{"compound": "indium sulfide (In2S3)", "space_group": "I4_1/amd", "system": "(110) face, top layer a half layer of In, then In3S6, from the bulk band edges", "method": "r²SCAN", "ionization potential [eV]": 6.5}
{"compound": "gadolinium iron boride (Gd5Fe2B6)", "space_group": "R-3m", "system": "(10-11) face, top layer a half layer of B, then Gd, Gd, 2 B and Fe", "method": "r²SCAN", "surface energy σ [J/m^2]": 1.6}
{"compound": "Cu2CdSnTe2S2", "space_group": "I-42m", "system": "chemically disordered alloy", "method": "r2SCAN+rVV10", "volume [Å³/atom]": 25}
{"compound": "Te2O5", "space_group": "P21", "system": "Te vacancy, site 2a at 0.14 0 0.38", "method": "r2SCAN with HSE06 band edges", "remark": "further charges may be stable", "(2+/+) thermodynamic transition level above the valence band edge [eV]": 1.50, "(2+/+) thermodynamic transition level below the conduction band edge [eV]": 1.67, "(+/0) thermodynamic transition level above the valence band edge [eV]": 1.72, "(+/0) thermodynamic transition level below the conduction band edge [eV]": 1.45, "(0/2-) thermodynamic transition level above the valence band edge [eV]": 2.08, "(0/2-) thermodynamic transition level below the conduction band edge [eV]": 1.08}
{"compound": "LaFeN2", "space_group": "P3121", "system": "(10-10) surface, ending in N over LaFe, from the bulk band edges", "method": "r²SCAN", "ionization potential [eV]": 3.8}
{"compound": "BiCoO(AsO4)", "space_group": "P-1", "system": "(100) face, top layer BiO, then O", "method": "r2SCAN+U", "perpendicular relaxation of the outermost bismuth atoms away from the slab's central plane [Å]": -0.13, "perpendicular relaxation of the outermost oxygen atoms away from the slab's central plane [Å]": -0.01}
{"compound": "cobalt aluminum silicide (Co3Al2Si)", "space_group": "P4/mmm", "system": "(103) face, top layer Co3Al2Si, then Co3Al2Si", "method": "r²SCAN", "workfunction [eV]": 4.8}
{"compound": "gallium aluminum antimonide (GaAlSb2)", "space_group": "P-4m2", "system": "Mg atom occupying a Ga lattice site, in the growth that favours it most", "method": "r2SCAN+rVV10 with HSE06 band edges", "midgap formation energy [eV]": 0.31}
{"compound": "calcium nickel cobalt fluoride (CaNiCoF6)", "space_group": "P4_2nm", "system": "(100) face, top layer 2 F, then F", "method": "r2SCAN+U", "magnetization integrated within the sphere around each topmost Ni atom [μ_B]": 1.71, "magnetization integrated within the sphere around each topmost Co atom [μ_B]": 2.55}
{"compound": "cadmium zinc oxide (CdZn4O5)", "space_group": "I-4m2", "system": "vacancy on the Cd sublattice", "method": "HSE06", "remark": "further charges may be stable", "(2+/0) thermodynamic transition level above the valence band edge [eV]": 0.51, "(2+/0) thermodynamic transition level below the conduction band edge [eV]": 1.38, "(0/-) thermodynamic transition level above the valence band edge [eV]": 1.01, "(0/-) thermodynamic transition level below the conduction band edge [eV]": 0.87, "(-/2-) thermodynamic transition level above the valence band edge [eV]": 1.03, "(-/2-) thermodynamic transition level below the conduction band edge [eV]": 0.85}
{"compound": "3R-MoSeS", "space_group": "R3m", "system": "N atom occupying a S lattice site, in the growth that favours it most", "method": "r2SCAN+rVV10 with HSE06 band edges", "E_form at the VBM (q = 0) [eV]": 1.75, "E_form at the VBM (q = -1) [eV]": 1.83}
{"compound": "zinc-blende InP", "system": "F interstitial migration, q = -1", "method": "HSE06", "migration barrier in all three dimensions [eV]": 1.05}